Q: What does LC-ωPBE-D3(BJ)/SMD//B3LYP-D4 give for aqueous Si-O scission with OH⁻ as the etching species (SiF3-OSi(OSiH3)3 cluster for SiO2) (explicit solvation by 3 further H2O, 1 mol dm⁻³ etchant, by an associative mechanism) (remark: this method missed its lab check)?
A: The Gibbs energy barrier at 25 °C (largest rise from the reactants or any minimum reached first) is 66.6 kJ/mol and the log10 of the Eyring rate per bond in s⁻¹ (25 °C, 1 mol/L of etchant) is 1.1.

Task: estimate the r2SCAN-D4/SMD//B3LYP-D4 result for aqueous-phase Ge–O bond cleavage by H2O in the GeF3-OSiH3 model cluster for the oxide of SiGe (model with 3 extra explicit waters, reacting associatively in pure water) (remark: this method missed its lab check).
Answer: Gibbs energy barrier at 25 °C (largest rise from the reactants or any minimum reached first) 48.2 kJ/mol and log10 of the Eyring rate per bond in s⁻¹ (25 °C, in pure water) 4.4

Task: estimate the LC-ωPBE-D3(BJ)/SMD//B3LYP-D4 result for In–N bond cleavage in In(OH)2(H2O)-NHIn(OH)2(H2O) (a cluster model of InN) by HF together with H3O⁺ in aqueous solution (extra explicit H2O: 3, etchant: 1 mol/L, preassociated, pathway: metal binds incoming ligand first) (remark: this method missed its lab check; the metal has fewer neighbors than in many solids, so may react far more easily than its film; the metal may hold too few waters; ωB97M-V's barriers on metals are below measured ones; forms with a further bridge, which can be much lower, were left out).
Answer: Gibbs energy barrier at 25 °C (largest rise from the reactants or any minimum reached first) 69.7 kJ/mol and log10 of the Eyring rate per bond in s⁻¹ (25 °C, 1 mol/L of preassociated etchant) 0.6

Task: estimate the ωB97M-V/SMD//B3LYP-D4 result for wet-chemical Si-H bond oxidation by aqueous H2O2 in a Si(GeH3)3-H cluster representing SiGe (3 additional explicit water molecules, 1 M etchant, stepwise oxidation) (remark: this method missed its lab check).
Answer: Gibbs energy barrier at 25 °C (largest rise from the reactants or any minimum reached first) 146.3 kJ/mol, log10 of the Eyring rate per bond in s⁻¹ (25 °C, 1 mol/L of etchant) -12.8 and log10 of the second-order Eyring rate constant per bond in L mol⁻¹ s⁻¹ (25 °C, dilute limit) -12.8

Task: estimate the ωB97M-V/C-PCM//B3LYP-D4 result for Si–O bond cleavage in Si(OSiH3)3-OH (a cluster model of SiO2) by H2O2 in aqueous solution with the reagent's O–O bond left intact (explicit solvation by 3 further H2O, 1 mol dm⁻³ etchant, by an associative mechanism) (remark: this method missed its lab check).
Answer: Gibbs energy barrier at 25 °C (largest rise from the reactants or any minimum reached first) 94.9 kJ/mol and log10 of the Eyring rate per bond in s⁻¹ (25 °C, 1 mol/L of etchant) -3.8

Task: estimate the ωB97M-V/SMD//B3LYP-D4 result for OH⁻-induced rupture of the Ge–Cl bond of Ge(OH)3-Cl in aqueous media (explicit solvation by 3 further H2O, 1 mol dm⁻³ etchant, by an associative mechanism) (remark: this method missed its lab check).
Answer: Gibbs energy barrier at 25 °C (largest rise from the reactants or any minimum reached first) 34.7 kJ/mol and log10 of the Eyring rate per bond in s⁻¹ (25 °C, 1 mol/L of etchant) 6.7

Q: What does LC-ωPBE-D3(BJ)/SMD//B3LYP-D4 give for Ga–O bond cleavage in GaF2(H2O)-OGa(OH)2(H2O) (a cluster model of Ga2O3) by H2O2 in aqueous solution with the reagent's O–O bond left intact (explicit solvation by 3 further H2O, 1 mol dm⁻³ etchant, mechanism in which the metal first coordinates the new ligand) (remark: this method missed its lab check; the metal has fewer neighbors than in many solids, so may react far more easily than its film; the metal may hold too few waters; ωB97M-V's barriers on metals are below measured ones; forms with a further bridge, which can be much lower, were left out)?
A: The Gibbs energy barrier at 25 °C (largest rise from the reactants or any minimum reached first) is 50.2 kJ/mol and the log10 of the Eyring rate per bond in s⁻¹ (25 °C, 1 mol/L of etchant) is 4.0.

Task: estimate the r2SCAN-D4/SMD//B3LYP-D4 result for cleavage of the Si–O bond in Si(CH3)2(OH)-OH, a molecular model of low-k organosilicate glass, by the HF2⁻ ion in water (3 additional explicit water molecules, 1 M etchant, associative pathway, not the lowest path found) (remark: this method missed its lab check).
Answer: Gibbs energy barrier at 25 °C (largest rise from the reactants or any minimum reached first) 63.8 kJ/mol

Q: What does r2SCAN-D4/SMD//B3LYP-D4 give for the aqueous cleavage of the Si-O bond of Si(OSiH3)2(OH)-OSiH3 (a cluster model of SiO2) by water (helped by acetic acid) (explicit solvation by 3 further H2O, 1 mol dm⁻³ etchant, by an associative mechanism) (remark: this method missed its lab check)?
A: The Gibbs energy barrier at 25 °C (largest rise from the reactants or any minimum reached first) is 71.1 kJ/mol and the log10 of the Eyring rate per bond in s⁻¹ (25 °C, 1 mol/L of etchant) is 0.3.

Q: What does LC-ωPBE-D3(BJ)/SMD//B3LYP-D4 give for the aqueous cleavage of the Si-C bond of Si(OH)3-C2H5 (a cluster model of a low-k film, as made or after a plasma) by HF (3 further explicit waters, etchant at 1 mol/L, an alternative to the lowest path found, dissociative path) (remark: this method missed its lab check; a structure keeps a stray imaginary mode)?
A: The Gibbs energy barrier at 25 °C (largest rise from the reactants or any minimum reached first) is 171.0 kJ/mol.

Q: What does LC-ωPBE-D3(BJ)/SMD//B3LYP-D4 give for Si–O bond cleavage in Si(OH)3-OB(OH)2 (a borosilicate glass cluster model) by OH⁻ in aqueous solution (explicit solvation by 3 further H2O, 1 mol dm⁻³ etchant, by an associative mechanism) (remark: this method missed its lab check)?
A: The Gibbs energy barrier at 25 °C (largest rise from the reactants or any minimum reached first) is 56.5 kJ/mol and the log10 of the Eyring rate per bond in s⁻¹ (25 °C, 1 mol/L of etchant) is 2.9.

Task: estimate the PBE0-D3(BJ)/SMD//B3LYP-D4 result for the aqueous cleavage of the Si-H bond of SiH(SiH3)2-H (a cluster model of silicon) by HF with H3O⁺ (reactants plus 3 explicit H2O, preformed etchant complex conc. 1 M, direct non-adduct route) (remark: this method missed its lab check).
Answer: Gibbs energy barrier at 25 °C (largest rise from the reactants or any minimum reached first) 99.1 kJ/mol and log10 of the Eyring rate per bond in s⁻¹ (25 °C, 1 mol/L of preassociated etchant) -4.6

Q: What does LC-ωPBE-D3(BJ)/SMD//B3LYP-D4 give for aqueous Si-O scission with H2F3⁻ as the etching species (Si(OH)F2-OSiH3 cluster for SiO2) (3 additional explicit water molecules, 1 M etchant, associative pathway, not the lowest path found) (remark: this method missed its lab check)?
A: The Gibbs energy barrier at 25 °C (largest rise from the reactants or any minimum reached first) is 33.1 kJ/mol.

Q: What does r2SCAN-D4/SMD//B3LYP-D4 give for the cleavage of the Ge–O bond by HCl in water for the GeF3-OGe(OH)3 cluster model of GeO2 (3 extra explicit H2O, [preassociated etchant] = 1 M, associative alternative to the lowest-energy path found) (remark: this method missed its lab check; rough, as a constrained structure stands in for a saddle)?
A: The Gibbs energy barrier at 25 °C (largest rise from the reactants or any minimum reached first) is 22.0 kJ/mol.

Q: What does DLPNO-CCSD(T)/CBS//B3LYP-D4 plus ωB97M-V/SMD solvation give for the aqueous cleavage of the Si-O bond of Si(OSiH3)F2-OSiH3 (a cluster model of SiO2) by water (3 further explicit waters, in pure water, associative path) (remark: this method missed its lab check)?
A: The Gibbs energy barrier at 25 °C (largest rise from the reactants or any minimum reached first) is 56.7 kJ/mol and the log10 of the Eyring rate per bond in s⁻¹ (25 °C, in pure water) is 2.9.

Task: estimate the r2SCAN-D4/SMD//B3LYP-D4 result for the breaking of the In-O bond in a cluster model of In2O3, InF2(H2O)-OIn(OH)2(H2O), on reaction with F⁻ in the aqueous phase (explicit solvation by 3 further H2O, 1 mol dm⁻³ etchant, mechanism in which the metal first coordinates the new ligand) (remark: this method missed its lab check; the metal has fewer neighbors than in many solids, so may react far more easily than its film; the metal may hold too few waters; ωB97M-V's barriers on metals are below measured ones; forms with a further bridge, which can be much lower, were left out).
Answer: Gibbs energy barrier at 25 °C (largest rise from the reactants or any minimum reached first) 51.7 kJ/mol and log10 of the Eyring rate per bond in s⁻¹ (25 °C, 1 mol/L of etchant) 3.7

Task: estimate the LC-ωPBE-D3(BJ)/SMD//B3LYP-D4 result for the aqueous cleavage of the Si-N bond of Si(NH2)2F-NHSiH3 (a cluster model of silicon nitride) by H3PO4 (4 further explicit waters, etchant at 1 mol/L, associative path) (remark: this method missed its lab check; probably overstates the barrier, as another protonated group would leave first; ωB97M-V's Si-N barriers are far below those from measured etch rates).
Answer: Gibbs energy barrier at 25 °C (largest rise from the reactants or any minimum reached first) 43.9 kJ/mol and log10 of the Eyring rate per bond in s⁻¹ (25 °C, 1 mol/L of etchant) 5.1

Q: What does PBE0-D3(BJ)/SMD//B3LYP-D4 give for the aqueous cleavage of the Si-Si bond of Si(SiH3)(CH3)(OH)-SiH3 (a cluster model of silicon with carbon) by HF (explicit solvation by 3 further H2O, 1 mol dm⁻³ etchant, by an associative mechanism) (remark: this method missed its lab check)?
A: The Gibbs energy barrier at 25 °C (largest rise from the reactants or any minimum reached first) is 89.5 kJ/mol and the log10 of the Eyring rate per bond in s⁻¹ (25 °C, 1 mol/L of etchant) is -2.9.

Q: What does PBE0-D3(BJ)/SMD//B3LYP-D4 give for the oxidative attack of aqueous H2O2 on the Si–C bond of the Si(OSiH3)3-CH3 cluster used to model a low-κ organosilicate (3 additional explicit water molecules, 1 M etchant, stepwise oxidation) (remark: this method missed its lab check)?
A: The Gibbs energy barrier at 25 °C (largest rise from the reactants or any minimum reached first) is 164.5 kJ/mol and the log10 of the Eyring rate per bond in s⁻¹ (25 °C, 1 mol/L of etchant) is -16.0.

Task: estimate the r2SCAN-D4/SMD//B3LYP-D4 result for the aqueous cleavage of the Si-N bond of Si(OH)-NH at a corner of the cage Si4(NH)6, whose other corners bear H (a cluster model of silicon nitride) by water (direct pathway with no adduct intermediate, in pure water, 3 extra water molecules treated explicitly) (remark: this method missed its lab check; ωB97M-V's Si-N barriers are far below those from measured etch rates).
Answer: Gibbs energy barrier at 25 °C (largest rise from the reactants or any minimum reached first) 48.6 kJ/mol and log10 of the Eyring rate per bond in s⁻¹ (25 °C, in pure water) 4.3

Q: What does ωB97M-V/C-PCM//B3LYP-D4 give for the aqueous cleavage of the Si-N bond of Si(NH2)3-NHSi(OH)3 (a cluster model of silicon nitride) by water (3 further explicit waters, in pure water, associative path) (remark: this method missed its lab check; probably overstates the barrier, as another protonated group would leave first; ωB97M-V's Si-N barriers are far below those from measured etch rates)?
A: The Gibbs energy barrier at 25 °C (largest rise from the reactants or any minimum reached first, even off the path) is 60.5 kJ/mol and the log10 of the Eyring rate per bond in s⁻¹ (25 °C, in pure water) is 2.2.

Q: What does PBE0-D3(BJ)/SMD//B3LYP-D4 give for the aqueous oxidation of the Ge-H bond of GeH(GeH3)2-H (a cluster model of germanium) by peracetic acid with HF (3 further explicit waters, etchant at 1 mol/L, its parts already together, one-step oxidation) (remark: this method missed its lab check; B3LYP-D4 and ωB97M-V disagree, so the saddle may be misplaced; ωB97M-V's barriers for Ge and SiGe are far above those from measured etch rates)?
A: The Gibbs energy barrier at 25 °C (largest rise from the reactants or any minimum reached first) is 91.7 kJ/mol and the log10 of the Eyring rate per bond in s⁻¹ (25 °C, 1 mol/L of preassociated etchant) is -3.3.

Q: What does ωB97M-V/C-PCM//B3LYP-D4 give for the oxidation of the Si-Si bond in the silicon cluster model Si(SiH3)F2-SiH3 by aqueous H2O2/HF (multi-step oxidation pathway, 3 extra explicit waters, 1 mol L⁻¹ pre-associated etchant) (remark: this method missed its lab check)?
A: The Gibbs energy barrier at 25 °C (largest rise from the reactants or any minimum reached first) is 79.8 kJ/mol and the log10 of the Eyring rate per bond in s⁻¹ (25 °C, 1 mol/L of preassociated etchant) is -1.2.

Q: What does PBE0-D3(BJ)/SMD//B3LYP-D4 give for the aqueous cleavage of the Si-H bond of Si(OH)2F-H by OH⁻ (3 further explicit waters, etchant at 1 mol/L, associative path) (remark: this method missed its lab check)?
A: The Gibbs energy barrier at 25 °C (largest rise from the reactants or any minimum reached first) is 46.7 kJ/mol and the log10 of the Eyring rate per bond in s⁻¹ (25 °C, 1 mol/L of etchant) is 4.6.